First-principles data

Crystal; Space group; System; Theory; Remark; Result
monoclinic ordered AgInTe0.5Se1.5; C2, no. 5; (20-1) face; r²SCAN+rVV10; -; surface energy σ 0.43 J m⁻²
LiSrSb; Pnma; (100) surface; r²SCAN+rVV10; -; surface energy σ 0.83 J m⁻²
orthorhombic Sc4SbS2; Cmcm, no. 63; -; r2SCAN; -; "density ρ 4.25 g/cm^3; E_compound − E_competing phases 16 meV atom⁻¹; cohesive energy (E_coh) 5.09 eV/atom; Fermi-level density of states 0.37 per eV per atom"
tetragonal Cd2AsI; I-42d, no. 122; -; PBEsol; -; "density ρ 5.38 g/cm^3; E_compound − E_competing phases 15 meV atom⁻¹"
monoclinic BaCrTeO6; C2, no. 5; -; r2SCAN; -; "density ρ 5.16 g/cm^3; E_compound − E_competing phases 30 meV atom⁻¹; cohesive energy (E_coh) 4.81 eV/atom"
rhombohedral Li2Sr5Ca10Si4S18; R-3m, no. 166; (0001) face; r²SCAN+rVV10; -; ionization energy 3.89 eV
Ti2Ru4BeSi; I41/amd; (102) surface; r2SCAN; -; surface energy σ 2.40 J m⁻²
tetragonal MgAuSb; I-4c2, no. 120; -; r²SCAN+rVV10; -; net magnetization 0.00 Bohr magnetons per atom
monoclinic AuZn2InSb8; P2_1, no. 4; temperature: 300; Boltzmann equation in PET-MAD, on a structure that the potential relaxed and DFT didn't; -; "relative coherence contribution to the lattice thermal conductivity at 300 K (BTE, machine-learned potential) 9.71 %; MLIP-BTE ratio of four-phonon to total scattering for heat-conducting modes at T = 300 K 12.2 %; phonon mean free path at 50% cumulative lattice thermal conductivity at 300 K (BTE, machine-learning potential) 38.2 nm; phonon thermal conductivity along a at 300 K from the BTE with MLIP force constants 0.84 W/m·K; bb component of the lattice thermal conductivity tensor at 300 K (BTE with MLIP force constants) 0.87 W/m·K; c-axis κ_lat at 300 K from Boltzmann transport with a machine-learned force field 0.99 W/m·K"
triclinic Be2VN3; P1, no. 1; -; r2SCAN; -; net magnetization 0.00 Bohr magnetons per atom
orthorhombic Li2ZnTiO4; Pmn2_1, no. 31; -; r²SCANh; -; "computed minimum direct band gap 5.88 eV; density ρ 3.61 g/cm^3; E_compound − E_competing phases 30 meV atom⁻¹"
Ta5C4S2; R-3m; (0001) surface; r²SCAN+D4; -; surface energy σ 0.16 J m⁻²
HgZnTe2; I-42d; temperature: 300, mass of: Hg, mass: 112.4; Boltzmann equation in r²SCAN, with Hg's mass set to 112.4; -; "average lattice thermal conductivity at 300 K (BTE, r2SCAN) with the atomic mass of one element changed 1.64 W/m·K; lattice thermal conductivity along the most conductive direction at 300 K (BTE, r2SCAN, atomic mass of one element changed) 1.72 W/m·K; κ_lat along the lowest-conductivity axis (T = 300 K, BTE, r²SCAN, mass of one atomic species changed) 1.61 W/m·K; ratio of maximum to minimum directional lattice thermal conductivity at 300 K from the Boltzmann transport equation with r2SCAN and an altered atomic mass for one element 1.07; orientationally averaged lattice thermal conductivity κ_l at 300 K with monoisotopic elements and mass substitution on one species (Peierls–Boltzmann equation, r2SCAN) 1.65 W/m·K; average frequency-normalised phonon broadening at 300 K from Boltzmann transport in r2SCAN with a modified mass for one element 3.45 %"
rhombohedral V2TcC; R-3m, no. 166; -; r2SCAN; -; volume 11.5 Å^3/atom
trigonal KPrSnTe3; P3m1, no. 156; -; r²SCAN+rVV10; -; "modulus of rigidity (G) 18 GPa; Young's modulus (Y) 46 GPa"
tetragonal ordered Hf0.5Zr0.5OsSb; P-4m2, no. 115; -; r2SCAN; -; computed E_gap 0.00 eV
hexagonal Sc2OS; P6_3/mmc, no. 194; (10-11) face; r²SCAN+rVV10; -; workfunction 3.46 eV
orthorhombic As2SeS2; Pmn2_1, no. 31; -; r²SCAN+rVV10, harmonic; -; "lowest zone-center optical phonon frequency from r2SCAN (imaginary modes shown as negative) 39 cm⁻¹; largest vibrational wavenumber at the Brillouin-zone centre (r2SCAN, LO shift omitted) 381 cm⁻¹; lowest phonon frequency at cell-doubling wave vectors from r2SCAN (negative values denote imaginary modes) 13 cm⁻¹; largest imaginary phonon frequency (r2SCAN, given as negative, 0 if none) 0 cm⁻¹; highest lattice vibrational frequency from the r2SCAN meta-GGA 386 cm⁻¹; r²SCAN mean phonon frequency 189 cm⁻¹"
BaCa2SbN; P63/mmc; (10-10) surface; r2SCAN; may be polar; surface energy σ 1.02 J m⁻²
orthorhombic KLiHfO3; Cmcm, no. 63; -; r²SCANh; -; ε(0) 12.4
tetragonal CuZnAuSiTe4; I-4, no. 82; -; HSE06+D3; -; formation energy per atom -0.18 eV/atom
GeSiAs2; P63mc; -; r²SCAN+rVV10; -; volume 23.6 Å^3/atom
trigonal calcium perrhenate; P-3, no. 147; -; r2SCAN; -; ε(0) 5.8
monoclinic Cu2SiS3; -; -; Meep, on r²SCAN with the gap of HSE06; -; "wire-grid PER at 248 nm 49.5 dB; transmittance of the wire-grid polariser at a wavelength of 248 nm 40 %"